Formula  Space group  Theory  Shear elastic modulus [GPa]  Young's modulus [GPa]  lab value
PbGeS2  P21/c  r²SCAN  15  38  -
ScIn3S6  R3, No. 146  r²SCAN  30  80  -
Ti4SiN3  P6_3/mmc, No. 194  r²SCAN  151  371  -
HfPtZn  Cmcm  r²SCAN  60  161  -
Ba2InO3F  P4/nmm  r²SCAN  38  100  -
ScPd2In2  P-3m1, No. 164  r²SCAN  44  117  -
Mg3Fe4V6O24  P-1, No. 2  r²SCAN  46  118  -
Ca2Pd2Sn  C2/c  r²SCAN  25  65  -
NaTbCdTe3  Cmcm, No. 63  r2SCAN+rVV10  12  32  -
Ti3NbTl2C2  P3m1, No. 156  r2SCAN+rVV10  95  233  -
Zr2H3  P4_2/mcm, No. 132  r²SCAN  53  141  -
α-cristobalite germanium dioxide  P4_12_12, No. 92  r²SCAN  26  54  GeO2 (amorphous): Young's modulus = 43 GPa; GeO2 (rutile structure, P42/mnm): shear modulus = 150.8 GPa (298 K, isotropic average)
Y5Re2O12  C2/m  r²SCAN  81  211  -
AgZn4  P2_1/m, No. 11  r²SCAN  44  115  -
Ge15RuTe8Se8  P1, No. 1  r²SCAN  21  52  -
G-phase MnAl12  -  r²SCAN  66  156  -